Calculations on CuMn2S4 (No. 227) with r²SCAN yield a heat of formation of -0.79 eV atom⁻¹.